formula	case	functional	remark	C_Q (e²qQ/h) of ¹⁷O [MHz]	EFG asymmetry parameter η
InGaZnO$_4$ (amorphous, quench rate = 270 K/ps)	O atom (bonded to 1 In, 1 Ga and 2 Zn; 2.39 Å from the defect) at interstitial H (charge -1; as H on metal; nearest metals Ga at 1.6 Å, Ga at 2.2 Å, In at 2.2 Å, Ga at 2.8 Å and Zn at 3.0 Å)	r2SCAN meta-GGA	such values missed their lab check; a learned potential made the glass; usually not the lowest form at this charge	-2.32	0.51